formula; symmetry; theory; shear modulus [GPa]; Young's modulus E [GPa]; negative ratio of transverse to axial strain; mass density [g cm⁻³]; incompressibility K [GPa]; universal anisotropy factor AU
CH4O7P2Pu; P-1; r2SCAN+rVV10; 32.3; 82.0; 0.27; 4.50; 56.4; 0.76